| compound | symmetry | theory | result |
|---|---|---|---|
| Sc₂CS | P6₃/mmc, no. 194 | hybrid DFT (HSE06) | formation energy from the elements -1.49 eV/atom |
| Li₂AuAlSb₂ | I4̄2d, no. 122 | hybrid DFT (HSE06) | calculated band gap 0.71 eV |